Zn3Cd2MgO6, (10-10) film, approximately 10 Å in thickness, {11-20}-oriented in the parent hexagonal frame, copper in place of the outermost cadmium; r2SCAN; VBM depth below vacuum 6.2 eV